DFT results

Within HSE06, Se on the C site (SeC) in 4H-SiC (4H host, defect with net charge +2 on the hexagonal carbon lattice site) is found to have a Se–Si interatomic distance (3 closest Si neighbours) of 2.22 Å, a Se–Si bond-stretching stiffness for each of the 3 Si atoms closest to Se of 12.2 eV/Å², a d(Se–Si) for the 4th nearest Si atom of 2.24 Å and a spring constant along the line from selenium to the 4th closest silicon atom of 10.9 eV/Å².